DFT results

LAK on r²SCAN geometries run on low-density a-InGaZnO4 (ρ = 5.53 g/cm³), O atom (bonded to 2 In and 1 Ga at 1.85 to 2.19 Å), defect-free, quenched sample 6 (remark: such values missed their lab check; a learned potential made the glass) finished: quadrupole coupling C_Q of ¹⁷O = 3.89 MHz